Computed values

Li on W's site in amorphous WSi2, mean over sites / RPBE on r2SCAN geometries (remark: not checked against measurements; a learned potential made the glass; some hops don't start from their lowest state; sites were chosen for an easy hop of the host's atom) / binding energy to a neighbouring W vacancy (positive if they attract) 0.14 eV / barrier to hop into a neighbouring W vacancy 0.63 eV / activation energy of the vacancy hop relative to W's own (barrier difference less binding) -1.96 eV